Computed values

We ran HSE06 on Mo<sub>2</sub>Ru<sub>2</sub>CoIrSi<sub>6</sub> in No. 42 and found that its computed electronic band gap is 0.00 eV.
When HfMoS<sub>2</sub>Te<sub>2</sub> in No. 187 is calculated with r2SCAN+rVV10, the computed electronic band gap is 0.00 eV.
When FeGa<sub>2</sub>Se<sub>4</sub> in No. 82 is calculated with vdW-DF2, the computed electronic band gap is 0.00 eV.
When Co3Zn in P-6m2 is calculated with HSE12, the computed electronic band gap is 0.00 eV.
We ran PBEsol+DMFT on Ta3Cr in P4/mmm and found that its computed electronic band gap is 0.00 eV.
We ran SCAN0 on Bi<sub>4</sub>Se<sub>4</sub>I<sub>3</sub>Cl in No. 8 and found that its computed electronic band gap is 2.52 eV.
We ran HSE06 on HfTa<sub>2</sub>Mo in No. 123 and found that its computed electronic band gap is 0.00 eV.
We ran RS-DDH+SOC on Zn<sub>2</sub>AlBiO<sub>6</sub> in No. 146 and found that its computed electronic band gap is 2.85 eV.
When CsInO<sub>2</sub> in No. 166 is calculated with r2SCAN+D4, the computed electronic band gap is 2.78 eV.
We ran r²SCAN on Rb<sub>2</sub>PtSe<sub>2</sub> in No. 71 (lattice parameters set to Rb<sub>2</sub>PtS<sub>2</sub> values) and found that its computed electronic band gap is 1.30 eV.
We ran HSE06 on SnZn<sub>3</sub>Te<sub>4</sub> in No. 215 (remark: doubtful) and found that its computed electronic band gap is 0.24 eV.
We ran HSE06 on LaCuGa in No. 44 (lattice parameters set to LaPdGa values) and found that its computed electronic band gap is 0.00 eV.